{"formula": "cadmium selenide (110) [F4̄3m] on an indium arsenide (110) [F4̄3m] substrate", "xc": "r2SCAN+rVV10 with HSE06 band edges", "valence band offset (CdSe relative to InAs) [eV]": -0.81}